Simulation summary

Q: What does PBEsol, quasi-harmonic to first order give for LaMg4Cu (No. 189)?
A: The mean linear CTE (300–1000 K, PBEsol) is 18.2 10⁻⁶/K, the average linear thermal expansion coefficient at 300 K (PBEsol) is 17.5 10⁻⁶/K, the thermodynamic Gruneisen parameter γth from PBEsol at T = 300 K is 1.34 and the PBEsol thermal pressure coefficient at 300 K is 2.35 MPa/K.

Task: estimate the r²SCAN+rVV10 result for LiScZn4 (No. 47).
Answer: largest principal plasma frequency 5.91 eV and plasma frequency anisotropy (ωp,max − ωp,min) 2.69 eV

Task: estimate the r²SCAN+rVV10 result for Zr2N2ICl (No. 166) (remark: or more).
Answer: largest principal value of the conduction-band effective mass tensor 50 m_0 and effective hole mass mh* along the direction of largest mass 50 m_0

Task: estimate the r²SCAN, of the electrons alone result for brannerite-type CdV2O6.
Answer: birefringence 0.343 and refraction index 2.349